Simulation summary

- Si2H6* → SiH3SiH2* + H* on Mo(321) precovered with 5.4 Si/nm², slab cell with a surface area of 1.11 nm²: rev-vdW-DF2 (remark: this method missed its lab check on clean surfaces' barriers; an adsorbate has partly split; it may split as it lands) Ea from the adsorbed reactant 0.16 eV
- the reaction AlH(CH3)2* → AlH(CH3)* + CH3* on Al/Sc-terminated Al3Sc(111) precovered with 10.3 Sc per nm², 1.16 nm² cell: RPBE//rev-vdW-DF2 (remark: the program warned about an electronic state; it may split as it lands; further bonds break past the saddle) Ea from the adsorbed reactant 0.39 eV